First-principles data

Within LAK ΔSCF on r²SCAN geometries, a Ga atom (with a share of the trapped electrons; neighbours O at 1.95, 1.97 and 1.98 Å; nearest metal Ga at 2.46 Å; 2.45 Å from the defect) at an O vacancy holding one H (charge -1; as H on metal; the missing O was bonded to 3 Ga; nearest metals Ga at 1.7 Å, Ga at 1.8 Å, Ga at 2.5 Å, Ga at 3.0 Å and Ga at 3.7 Å) in Ga₂O₃ with an amorphous structure (remark: not checked against measurements; a learned potential made the glass; metals trap two of the electrons, and in HSE06 such forms are almost never as stable as charge +1; without the cell's charged background, about 0.2 eV higher per unit of positive charge) is found to have an EB(Ga 2p) − ⟨EB(Ga 2p, defect-free film)⟩ of -0.08 eV. Within HSE06 ΔSCF on r²SCAN geometries, a Ga atom (neighbours O at 1.79, 1.82, 1.88 and 1.90 Å; nearest metal In at 2.96 Å; 3.01 Å from the defect) at interstitial H (charge +1; as a hydroxyl; nearest metals In at 2.6 Å, Ga at 2.6 Å, In at 3.0 Å, Ga at 3.0 Å and Zn at 3.5 Å) in amorphous InGaZnO4 of low density (5.53 g/cm³) (remark: not checked against measurements; a learned potential made the glass; includes a lasting rearrangement of the glass; without the cell's charged background, about 0.2 eV higher per unit of positive charge) is found to have an EB(Ga 2p) − ⟨EB(Ga 2p, defect-free film)⟩ of -0.11 eV.